DFT results

compound & system & method & remark & log10 of the uptake rate on W(110) over that on SiOCH (150 °C) & log10 of the uptake rate on W(110) over that on SiOCH (250 °C) & log10 of the uptake rate on W(110) over that on SiOCH (350 °C) \\
\hline
bare W(110) vs. methylated a-SiO2 as a SiOCH model (2.8 nm⁻² Si-CH3, 1.4 nm⁻² OH) & initial uptake of tetrakis(dimethylamido)hafnium with no inhibitor, precursor at 10 Pa & transition-state theory on optB88-vdW//r2SCAN+rVV10 (no better than guessing on published processes) & r2SCAN+rVV10 missed its lab check on sticking probabilities; first steps on ideal surfaces, not a film's selectivity; one patch of a glass that a learned potential made; the slab may have a lower form; this approach missed its lab check on selectivity; uptake on SiOCH may be too high; uptake on W(110) may be too high & 0.0 & 0.0 & 0.0 \\